Simulation summary

| compound | case | functional | remark | log10 of the uptake rate ratio of Mo(110) to Si3N4 at 250 °C | log10 of the uptake rate ratio of Mo(110) to Si3N4 at 400 °C | log10 of the uptake rate ratio of Mo(110) to Si3N4 at 550 °C |
|---|---|---|---|---|---|---|
| bare Mo(110) versus amorphous Si3N4 with 4.3 NH2 and 4.3 NH per nm² | initial uptake of MoOF4 after the inhibitor acetylacetone (enol) (100 Pa; a layer with a one-molecule gap in each cell wherever it stays), precursor at 10 Pa | transition-state theory on r2SCAN+rVV10 (no better than guessing on published processes) | this method missed its lab check on sticking probabilities; first steps on ideal surfaces, not a film's selectivity; one patch of a glass that a learned potential made; the slab has a lower form; this approach missed its lab check on selectivity; uptake on Mo(110) may be too high | 0.0 | 0.0 | 8.0 |